[RPBE//rev-vdW-DF2] surface dissociation step RuH₂(PF₃)₃* + * → RuH(PF₃)₃* + H* on Al/Ru-terminated RuAl(110) (remark: this method puts whole depositions too far uphill): reaction energy (each species adsorbed separately) = -0.24 eV
[r²SCAN+rVV10//rev-vdW-DF2] reaction AlCpI2* → AlCpI* + I* on Al-terminated Ni2Al3(10-11) (remark: this method puts whole depositions too far uphill; an adsorbate's ring lies on the surface, and has nearly left its metal): reaction energy (each species adsorbed separately) = -0.32 eV
[optB88-vdW//rev-vdW-DF2] the reaction CH2CHCH2* + O* → CH2CHCH* + OH* on Rh(100) (remark: not checked against measurements): reaction energy (each species adsorbed separately) = -0.11 eV
[RPBE//rev-vdW-DF2] the reaction Ir(C2H4)2(Cp)* → Ir(C2H4)(Cp)* + C2H4* on Ir(100) (remark: this method puts whole depositions too far uphill; an adsorbate's ring lies on the surface, and has nearly left its metal): reaction energy (each species adsorbed separately) = -2.88 eV
[optB88-vdW//rev-vdW-DF2] Langmuir–Hinshelwood step Al(N(CH₃)₂)3* + NiCl₂* → Al(N(CH₃)₂)3Cl* + NiCl* on the Al-terminated NiAl(100) slab (remark: this method puts whole depositions too far uphill): reaction energy (each species adsorbed separately) = 0.03 eV
[RPBE//rev-vdW-DF2] reaction Al(hfac)(CH3)2* → Al(CH3)2* + hfac* on Al/Cu-terminated η2-CuAl(001) (axes b < c < a), hfac: hexafluoroacetylacetonate (remark: this method puts whole depositions too far uphill): reaction energy (each species adsorbed separately) = 0.49 eV